DFT results

| Formula | Symmetry | Functional | Remark | Result |
|---|---|---|---|---|
| Al2GaP3 | Cmc21, orthorhombic | B3LYP | - | calculated lowest direct bandgap 3.092 eV |
| Hf2MoN | Immm, orthorhombic | PET-OMat-S (machine-learned potential) | without LO-TO splitting | highest Γ-point phonon frequency 658 cm⁻¹ |
| AlCaIn | P-62m, hexagonal | HSEsol | doubtful | D(E) averaged from about 0.2 eV below to about 0.2 eV above EF 0.312 states/eV per atom |
| CuIn4 | Pm-3m | PBEsol | - | formation energy 0.15 eV per atom |
| CaCu2Ge2Y | P-3m1, trigonal | PBEsol | - | lowest optical-branch frequency at the BZ center (negative for an imaginary mode) 31.61 cm⁻¹ |
| Al2Br4HgSn | C2/m, monoclinic | PET-MAD-S 1.6 (machine-learned potential) | - | formation energy -0.52 eV per atom |
| Fr2PBr5 | I4mm | HSE06 | - | lattice parameter a 8.233 angstrom; c-axis length 10.06 angstrom; theoretical density 4.271 g cm⁻³; average nearest-neighbor distance ⟨dNN⟩ 2.818 angstrom; mean Br NN distance 2.514 angstrom |
| ZnSiAs2 | R3m | HSE06 | - | lowest optical-branch frequency at the BZ center (negative for an imaginary mode) 66.70 cm⁻¹ |
| AgAs2AuBa2 | Amm2, orthorhombic | r²SCAN | - | D(E) averaged from about 0.4 eV below to about 0.4 eV above EF 0.053 states/eV per atom; highest Γ-point phonon frequency of the simulation cell 178.2 cm⁻¹ |
| chalcopyrite AuInTe2 | - | HSEsol | - | calculated band gap Eg 0.00 eV |
| NaAcPb2Se4 | I4/mmm | PBEsol | - | lowest optical-branch frequency at the BZ center (negative for an imaginary mode) 38.49 cm⁻¹ |
| NbPtRhRu | Pmmm, orthorhombic | PET-OMat-S (machine-learned potential) | - | bulk modulus K 257 GPa |